Calculated properties

When Be on Si's site next to Cl on C's site in 4H-SiC (P63mc) (4H polytype, charge 0, spin 1/2, on the hexagonal site of C and the quasi-cubic site of Si, about C1 symmetry, nucleus: Be with 3 C at 1.80 to 1.81 Å and 1 Cl at 2.23 Å, part of the defect, 3.89 Å from the atom with the most spin) is calculated with HSE06, the smallest-magnitude principal ⁹Be hyperfine value is 0.07 MHz, the principal ⁹Be hyperfine coupling of middle magnitude is 0.11 MHz and the largest in absolute value of the three ⁹Be principal hyperfine couplings is -0.21 MHz.
We ran HSE06 on beryllium at the aluminum position neighboring germanium at the aluminum position in wurtzite AlN (P6$_3$mc, no. 186) (charge -1, spin 1/2, about Cs symmetry, nucleus: Be with 4 N at 1.79 to 1.84 Å, part of the defect, 3.15 Å from the atom with the most spin) (remark: this charge is never the stable one) and found that its smallest-magnitude principal ⁹Be hyperfine value is -2.28 MHz, its principal ⁹Be hyperfine coupling of middle magnitude is -2.36 MHz and its largest in absolute value of the three ⁹Be principal hyperfine couplings is -3.74 MHz.